Computed values

Task: estimate the a mean-field microkinetic model on optB88-vdW//rev-vdW-DF2 (worse than guessing on published processes) result for thermal ALD of PtSi on Si-terminated PtSi(011) (axes b < a < c) from Pt(CH3)3Cp, then SiH2Cl2 (doses: 10 Pa for 2 s then 100 Pa for 10 s, with 5 s purges) (remark: this model missed its lab check; the model has no sink for the precursor's carbon, so any that stays limits growth; some by-products' volatility is assumed; no growth of PtSi, with solid C favoured; that may be false, as this functional puts deposition too far uphill).
Answer: net Pt growth per cycle (200 °C) 0.00 atoms/nm² and net Si growth per cycle (200 °C) 0.00 atoms/nm²